Simulation summary

Compound & Symmetry & System & Theory & Remark & ΔE$_f$ [eV] \\
\hline
SrCaO2 & P4/mmm & neutral Ca interstitial, 32-atom cell, from the pure elements & r2SCAN & - & 6.2 \\
In5AsSb4 & Cm & neutral Sb vacancy (site 1 of 4), 30-atom cell, from the pure elements & LDA & doubtful: it includes the strain energy of another functional's geometry & 2.7 \\
HfTaSe2Te2 & P-1 & neutral Se-on-Te antisite (next to 1 Hf and 2 Ta), 24-atom cell, from the pure elements & rVV10 & doubtful: it relaxed to a cell whose proportions differ from the given one's by over 8% & -0.7 \\
rhombohedral Sr$_2$NiCu & #160 & neutral vacant nickel site, 28-atom cell, μ$_i$ = μ$_i$(pure element) & r2SCAN+rVV10 & - & 0.3 \\
tetragonal Ti$_2$Ga$_5$ & #127 & neutral gallium-on-titanium antisite, 42-atom host supercell, Ga-rich regime & HSE06 & doubtful: it includes the strain energy of another functional's geometry & 0.2 \\
tetragonal La$_2$SbTe$_3$ & #129 & neutral antimony-on-tellurium antisite (site 2 of 3), 24-atom cell, μ$_i$ = μ$_i$(pure element) & SG4 & doubtful & 1.5 \\
cubic ordered LiCl$_{0.75}$Br$_{0.25}$ & #221 & neutral chlorine-on-bromine antisite, 32-atom cell, μ$_i$ = μ$_i$(pure element) & PBEsol+D3 & - & -0.5 \\
triclinic InGa$_6$AlP$_8$ & #1 & neutral vacant gallium site (site 2 of 6), 32-atom cell, μ$_i$ = μ$_i$(pure element) & r2SCAN & - & 3.1 \\
Ca2PtAl3 & P63/mmc & neutral Al-on-Pt antisite, 36-atom cell, from the pure elements & HSE06 & doubtful: it includes the strain energy of another functional's geometry & 2.5 \\
trigonal PtNi$_3$Si$_5$ & #156 & neutral vacant nickel site (next to 1 Pt and 7 Si), 36-atom cell, μ$_i$ = μ$_i$(pure element) & r2SCAN+rVV10 & - & 2.1 \\
monoclinic Ga$_2$Al$_2$P$_3$As & #6 & neutral gallium-on-aluminum antisite (next to 2 As and 2 P), 32-atom cell, μ$_i$ = μ$_i$(pure element) & PBEsol & - & 0.3 \\
tetragonal Sr$_2$Zn$_3$InAl$_4$ & #115 & neutral strontium-on-aluminum antisite (site 1 of 3), 30-atom cell, μ$_i$ = μ$_i$(pure element) & HSE06 & doubtful: it includes the strain energy of another functional's geometry & 2.0 \\
Pt2SSe3 & - & neutral Pt vacancy (next to 2 S and 4 Se) in a sheet, 24-atom cell, from the pure elements & TM & doubtful: it includes the strain energy of another functional's geometry & 3.3 \\
SrPt2Zn3 & P6/mmm & neutral O interstitial, 36-atom cell, from the pure elements & r2SCAN+D3(BJ) & doubtful: it includes the strain energy of another functional's geometry & -3.2 \\
CaMg6Cu6 & P6/mmm & neutral Mg vacancy (12-fold site), 39-atom cell, from the pure elements & GAM & doubtful: it includes the strain energy of another functional's geometry & 0.9 \\
monoclinic ordered ZnS$_{0.5}$Se$_{0.5}$ & #6 & neutral selenium-on-sulfur antisite (site 3 of 4), 32-atom cell, μ$_i$ = μ$_i$(pure element) & r2SCAN & - & 0.3 \\